With r2SCAN+D3(BJ), we obtain for Pt3S3Te2Se (Cm) a density of 8.726 g/cm³, a mean distance to the nearest neighbour of 2.468 Å, a lattice constant a of 12.42 Å, a lattice constant b of 3.735 Å, a lattice constant c of 8.446 Å and a β of the conventional cell of 99.43 °.
With revM11, we obtain for LaNdAl2O2Se4 (Cm) a largest spin moment on one atom of 3.288 μB.
Calculations on the (110) surface of Y4CTe2 (C2/m) (10.9 Å film) with BEEF-vdW (remark: doubtful: it includes the strain energy of another functional's geometry) yield a surface energy of 0.99 J/m2.
With MACE-MPA-0 (machine-learned potential), we obtain for Ca2Pd3RhGe2P2 (C2) a shear modulus (Hill average) of 32.06 GPa, a Young's modulus (Hill average) of 85.81 GPa, a highest zone-centre vibration of the computed cell of 259.7 cm⁻¹, an energy of mixing from CaRh2GeP and CaPd2GeP in the I4mm structure of 19.66 meV/atom, a Poisson's ratio (Hill average) of 0.338 and a longitudinal speed of sound in a polycrystal of 4.448 km/s.
With rMS-RPBEl, we obtain for a neutral Ni vacancy (4-fold site) in CuNi5Te8 (I-4m2) (28-atom cell, from the pure elements) (remark: doubtful: it includes the strain energy of another functional's geometry) a formation energy of 0.19 eV.
With LDA (VWN), we obtain for RuNi4Pd (P4/mmm) a density of states within about 0.4 eV of the Fermi level of 1.699 states/eV per atom, a spin polarisation near the Fermi level of -17.06 % and a largest spin moment on one atom of 0.410 μB.
With r2SCAN+SOC, we obtain for the (001) facet of Nb6Mo5Al (Immm) (film thickness 6.8 Å) (remark: doubtful: it includes the strain energy of another functional's geometry) a surface energy of 2.86 J/m2.
Calculations on FePSe (P2_1/c) with r2SCAN yield a lattice constant a of 5.710 Å, a lattice constant b of 5.685 Å and a lattice constant c of 5.768 Å.
With B3PW91, we obtain for Li substituting for Zr in c-Zr3N4 (I-43d) (1 in 12) a calculated gap between filled and empty levels of 0.000 eV.
Calculations on neutral V_Ba in BaLaCuS2Se (Cmcm) (36-atom simulation cell) with DD-RSH-CAM yield a net spin moment of the cell of 2 μB and a largest spin moment on one atom of 0.830 μB.
With PBEsol, we obtain for CrSnO4 (I-4m2) a magnetic moment of 0.33 μB/atom.
With PBEsol+DMFT, we obtain for WVS4 (P-3m1) a largest lasting moment of a d shell in the paramagnet of 0.524 μB and a largest instantaneous moment of a d shell of 1.825 μB.
Calculations on Ba_Rb in RbK2Bi (Fm-3m) (1 out of 8) with PBEsol (remark: doubtful: the moment doesn't fit the electron count, so bands are partly filled on this k-mesh) yield a calculated gap between filled and empty levels of 0.000 eV.
With PBEsol, we obtain for Cd_Sn in Ca3Ir4Sn4 (I-42m) (1 out of 12) a substitution energy of 1.33 eV.
With LDA, we obtain for the (001) facet of NpB12 (Fm-3m) (film thickness 3.7 Å) (remark: doubtful: it includes the strain energy of another functional's geometry) a surface energy of 4.16 J/m2.
Calculations on the (10-11) facet of corundum-type V2O3 (film thickness 4.0 Å) with r2SCAN yield a density of states within about 0.2 eV of the Fermi level of 0.251 states/eV per atom, a spin polarisation near the Fermi level of 99.32 % and a largest spin moment on one atom of 1.319 μB.